First-principles data

At the DFT-r2SCAN level, NiCo<sub>2</sub>NbSi<sub>5</sub> (space group P3m1, no. 156) (using the HfCo<sub>2</sub>NiSi<sub>5</sub> cell parameters) shows a calculated electronic band gap of 0.00 eV.
At the DFT-HSE06 level, Sc5Co4Si (space group P4/mmm) shows a Debye temperature Θ<sub>D</sub> from the average sound velocity of 482.1 K.